DFT results

Q: What does PET-OMat-S (machine-learned potential) give for Ga₃Sc₄N₇ (R-3m, rhombohedral)?
A: The mean atomic volume is 10.8 A^3/atom.

Task: estimate the DFT (r2SCAN) result for ZnMgLi₂As₂ (P-4m2, tetragonal) ((2,2) superlattice).
Answer: mean atomic volume 18.3 A^3/atom

Task: estimate the DFT (PBEsol) result for BiLuO₃ (R3c, rhombohedral).
Answer: mean atomic volume 14.9 A^3/atom

Q: What does DFT (PBEsol) give for ordered Hf₀.₅Zr₀.₅O₂ (Cmmm, orthorhombic) ((100) biaxial strain, ε = +0.5%)?
A: The mean atomic volume is 12.7 A^3/atom.

Q: What does DFT (PBEsol) give for Ag₂SrSe₂ (P-3m1, trigonal)?
A: The mean atomic volume is 23.8 A^3/atom.

Q: What does DFT (PBEsol) give for MnCa₂TeO₆ (Fm-3m, cubic) (remark: not the ground state)?
A: The mean atomic volume is 12.3 A^3/atom.

Task: estimate the DFT (r2SCAN) result for Ga4PSb3 (Cm).
Answer: mean atomic volume 26.5 A^3/atom

Task: estimate the HSEsol result for Ga₂Fe (Fm-3m, cubic) (remark: not the ground state; doubtful).
Answer: mean atomic volume 14.3 A^3/atom